Simulation summary

* As + Bi system (two neutral atoms in free space), lowest electronic state found, classical scattering, repulsive part of the potential, vs. center-of-mass energy: scalar-relativistic MP2 (remark: not checked against measurements) cross section for momentum transfer at an energy of 100 eV 5.13 Å², cross section for momentum transfer at an energy of 300 eV 3.32 Å²
* Si$_{0.5}$Ge$_{0.5}$(100)-(2×1):H with one H per dimer atom, surface Ge atom (bonded to H and 2 Ge, and to Si of the adsorbate; 0.1 Å above the adsorbate-free surface's top heavy atom) beside reacted SiF2 (inserted into a surface Ge-Si bond), θ = 0.82 nm⁻²: r2SCAN ΔSCF on r2SCAN+rVV10 geometries (remark: its lab check passed, but had no case like this; one random arrangement of the alloy; a 3p hole stands in for the 3d one; other products may be lower) BE(Ge 3d5/2) relative to E$_{vac}$ of the surface prior to adsorption (single-line experimental calibration) 33.88 eV, Ge 3d5/2 core-level shift with respect to the substrate line 0.25 eV, Ge 3d5/2 initial-state shift vs. the substrate line -0.01 eV, final-state contribution to the Ge 3d5/2 core-level shift relative to the substrate peak 0.26 eV